Calculated properties

With DFT (r2SCAN), we obtain for Zr2Ti4Co3N3 (C2/c) an average Zr Bader charge of 1.62 e, an average Ti Bader charge of 1.48 e, an average Co Bader charge of -1.21 e and an average N Bader charge of -1.84 e.